Simulation summary

## PtMnCl₆ [R-3, #148]
r2SCAN results
highest Gamma-point phonon wavenumber of the calculated cell: 327.5 cm-1

## PbAgCl₃ [Pm, #6]
PBEsol results
highest Gamma-point phonon wavenumber of the calculated cell: 233.1 cm-1

## PtPdRb₄Se₄ [C2/m, #12]
r2SCAN results
highest Gamma-point phonon wavenumber of the calculated cell: 229.1 cm-1
ΔE_mix vs. Immm Rb₂PdSe₂ and Immm Rb₂PtSe₂: 1.746 meV per atom

## Al₃FeTiZr [R3m, #160]
EAM (force field) results
remark: doubtful: it relaxed to a cell whose proportions differ from the given one's by over 8%
highest Gamma-point phonon wavenumber of the calculated cell: 438.4 cm-1
ΔE_mix vs. R-3m Zr₂FeAl₃ and R-3m Ti₂FeAl₃: -16.40 meV per atom

## Ir2PbGe [P-6m2]
r2SCAN results
highest Gamma-point phonon wavenumber of the calculated cell: 214.3 cm-1
ΔE_mix vs. P63/mmc IrPb and P63/mmc IrGe: 66.60 meV per atom

## Hg₃Zn₂STe₄ [Cm, #8]
r2SCAN results
highest Gamma-point phonon wavenumber of the calculated cell: 289.3 cm-1

## GaAlNP [P1, #1]
r2SCAN+D3(BJ) results
highest Gamma-point phonon wavenumber of the calculated cell: 681.9 cm-1
ΔE_mix vs. R3m Al₂NP and R3m Ga₂NP: -21.19 meV per atom

## Co₃HfSc₂ [P4/mmm, #123]
MACE-MPA-0 (machine-learned potential) results
highest Gamma-point phonon wavenumber of the calculated cell: 260.0 cm-1

## Bi₂Sb₂S₂TeSe₃ [Cm, #8]
r2SCAN+D3(BJ) results
highest Gamma-point phonon wavenumber of the calculated cell: 250.5 cm-1
ΔE_mix vs. C2/m BiSbSTe₂ and C2/m BiSbSSe₂: -9.085 meV per atom

## Tl2PbI2Cl2 [Cm]
HSE06 results
highest Gamma-point phonon wavenumber of the calculated cell: 155.9 cm-1
ΔE_mix vs. C2/m Tl₂PbI₄ and C2/m Tl₂PbCl₄: 13.15 meV per atom

## HgZn3Te2S2 [Cm]
PBEsol results
highest Gamma-point phonon wavenumber of the calculated cell: 258.6 cm-1
ΔE_mix vs. Cm HgZn₃S₄ and Cm HgZn₃Te₄: 68.20 meV per atom

## Ag2O [Imma]
PET-OMAD-S (machine-learned potential) results
highest Gamma-point phonon wavenumber of the calculated cell: 484.2 cm-1

## V₂GaInO₈ [C2/m, #12]
r2SCAN results
highest Gamma-point phonon wavenumber of the calculated cell: 961.5 cm-1
ΔE_mix vs. Cmcm InVO₄ and Cmcm GaVO₄: -1.058 meV per atom

## AlSc₃N₄ [Amm2, #38]
optPBE-vdW results
highest Gamma-point phonon wavenumber of the calculated cell: 701.6 cm-1

## HgTe [P4₂/mnm, #136]
PET-MAD-S 1.6 (machine-learned potential) results
highest Gamma-point phonon wavenumber of the calculated cell: 139.5 cm-1

## normal spinel SnMg₂O₄
r2SCAN results
highest Gamma-point phonon wavenumber of the calculated cell: 728.0 cm-1

## Bi₃Cd₄Na₂K₂As [I4mm, #107]
r2SCAN results
highest Gamma-point phonon wavenumber of the calculated cell: 157.0 cm-1
ΔE_mix vs. P4mm KNaCd₂Bi₂ and P4mm KNaCd₂As₂: 15.19 meV per atom

## RuNi₅Zr₄Hf₂ [I4mm, #107]
SevenNet-l3i5 (machine-learned potential) results
highest Gamma-point phonon wavenumber of the calculated cell: 198.7 cm-1

## SbAlO₃ [R3m, #160]
r2SCAN results
highest Gamma-point phonon wavenumber of the calculated cell: 768.3 cm-1

## PbIn₂CaIBr₅ [P1, #1]
r2SCAN results
highest Gamma-point phonon wavenumber of the calculated cell: 188.5 cm-1
ΔE_mix vs. R3 CaIn₂PbBr₆ and R3 CaIn₂PbI₆: 0.948 meV per atom

## VRb₂F₄ [I4/mmm, #139], biaxially strained by +1% in the (001) plane, cell otherwise fixed
r2SCAN results
highest Gamma-point phonon wavenumber of the calculated cell: 484.9 cm-1
maximum local spin moment: 2.417 μ_B
strain energy per atom: 1.415 meV per atom
average in-plane stress (σxx + σyy)/2 (tensile > 0): 1.279 GPa

## GeS₂ [P2₁, #4]
PBEsol results
highest Gamma-point phonon wavenumber of the calculated cell: 413.3 cm-1

## Bi₃Au₂CuCa₆ [Immm, #71]
r2SCAN results
highest Gamma-point phonon wavenumber of the calculated cell: 191.7 cm-1
ΔE_mix vs. Fm-3m Ca₂AuBi and Fm-3m Ca₂CuBi: -0.069 meV per atom

## Al3BSb2As2 [Amm2]
LDA results
highest Gamma-point phonon wavenumber of the calculated cell: 550.6 cm-1
ΔE_mix vs. Amm2 Al₃BSb₄ and Amm2 Al₃BAs₄: 39.67 meV per atom

## LuYH₄S₄Cl₂ [Pm, #6]
r2SCAN results
highest Gamma-point phonon wavenumber of the calculated cell: 2673 cm-1
ΔE_mix vs. P21/m LuH₂S₂Cl and P21/m YH₂S₂Cl: 1.167 meV per atom

## Ti2Cd [C2/m]
PET-MAD-S 1.6 (machine-learned potential) results
highest Gamma-point phonon wavenumber of the calculated cell: 294.9 cm-1

## Ta₂P₂TeSe [C2, #5]
PET-MAD-S 1.6 (machine-learned potential) results
highest Gamma-point phonon wavenumber of the calculated cell: 355.6 cm-1
ΔE_mix vs. Immm TaPSe and Immm TaPTe: 24.73 meV per atom

## NbFr₂SeI₃Cl₂ [Cm, #8]
PBEsol results
highest Gamma-point phonon wavenumber of the calculated cell: 335.3 cm-1
ΔE_mix vs. I4mm Fr₂NbSeCl₅ and I4mm Fr₂NbSeI₅: 15.34 meV per atom
mh* (harmonic average over directions): 0.639 m₀

## Au₃Pd [Imm2, #44]
PET-MAD-S 1.6 (machine-learned potential) results
highest Gamma-point phonon wavenumber of the calculated cell: 159.9 cm-1
mixing energy relative to Pd and Au in the P63/mmc structure: -59.09 meV per atom

## AlGa₃In₂NP₅ [Cm, #8]
GFN1-xTB (tight binding) results
highest Gamma-point phonon wavenumber of the calculated cell: 429.3 cm-1

## Sc₂MgO₄ [Fd-3m, #227]
r2SCAN results
highest Gamma-point phonon wavenumber of the calculated cell: 628.4 cm-1

## Mg₃HgS₂Te₂ [Cm, #8]
PET-OMat-S (machine-learned potential) results
highest Gamma-point phonon wavenumber of the calculated cell: 351.7 cm-1